DFT results

Task: estimate the DFT-r2SCAN result for orthorhombic GaPtZr (#62).
Answer: E$_f$ -1.04 eV per atom

Task: estimate the DFT-PBEsol result for orthorhombic Al$_2$MgS$_4$ (#20).
Answer: E$_f$ -1.15 eV per atom

Task: estimate the r2SCAN+rVV10 result for AsClF4 (P1).
Answer: E$_f$ -1.93 eV per atom

Task: estimate the DFT-r2SCAN result for Gd4Ir3Pd (Im-3m).
Answer: E$_f$ -0.80 eV per atom

Task: estimate the r2SCAN+rVV10 result for monoclinic Mg(ClO$_4$)$_2$·4H$_2$O (#12).
Answer: E$_f$ -0.87 eV per atom
In experiments on Mg(ClO4)2(H2O)4 (phase not stated), the formation enthalpy is -438.6 kcal/mol, or -0.8269 eV/atom.

Task: estimate the r2SCAN+rVV10 result for orthorhombic Ba$_8$Ge$_8$H$_3$ (#35).
Answer: E$_f$ -0.68 eV per atom

Q: What does DFT-r2SCAN give for MgAu3 (P63/mmc)?
A: The E$_f$ is -0.40 eV per atom.

Task: estimate the DFT-r2SCAN result for tetragonal ZnCa$_2$Ge$_2$OS$_6$ (#113).
Answer: E$_f$ -1.39 eV per atom

Task: estimate the DFT-r2SCAN result for monoclinic Pb$_2$Sr$_3$Tl$_2$F$_{12}$ (#12).
Answer: E$_f$ -3.19 eV per atom

Task: estimate the r2SCAN+rVV10 result for 3R-Nb$_2$CS$_2$.
Answer: E$_f$ -1.05 eV per atom

Task: estimate the r2SCAN+rVV10 result for orthorhombic Al$_2$CO (#26).
Answer: E$_f$ -1.46 eV per atom

Task: estimate the DFT-r2SCAN result for Cu3PS4 (P-43m).
Answer: E$_f$ -0.33 eV per atom

Task: estimate the r2SCAN+D4 result for orthorhombic HfNF (#59).
Answer: E$_f$ -2.81 eV per atom

Task: estimate the DFT-r2SCAN result for BaSnF6 (R-3m).
Answer: E$_f$ -3.36 eV per atom

Q: What does r2SCAN+D4 give for orthorhombic Bi$_3$YO$_4$Cl$_4$ (#25)?
A: The E$_f$ is -1.99 eV per atom.

Task: estimate the DFT-r2SCAN result for Rh2HfSn (Fm-3m).
Answer: E$_f$ -0.80 eV per atom

Task: estimate the r2SCAN+rVV10 result for triclinic Rb$_3$SbTe$_4$ (#1).
Answer: E$_f$ -0.78 eV per atom

Task: estimate the DFT-r2SCAN result for monoclinic HfNa$_2$O$_3$ (#12).
Answer: E$_f$ -2.85 eV per atom

Task: estimate the r2SCAN+rVV10 result for PaC (Fm-3m).
Answer: E$_f$ -0.58 eV per atom

Q: What does r2SCAN+rVV10 give for orthorhombic WOSe$_2$ (#67)?
A: The E$_f$ is -0.64 eV per atom.

Q: What does DFT-r2SCAN give for tetragonal Co$_2$HfGe$_2$ (#139)?
A: The E$_f$ is -0.33 eV per atom.

Task: estimate the DFT-PBE result for MnP-type MoAs (Pnma).
Answer: E$_f$ -0.23 eV per atom

Task: estimate the r2SCAN+rVV10 result for CsMgCl3 (P63/mmc).
Answer: E$_f$ -2.35 eV per atom

Task: estimate the r2SCAN+rVV10 result for orthorhombic AlAcN$_2$ (#64).
Answer: E$_f$ -1.50 eV per atom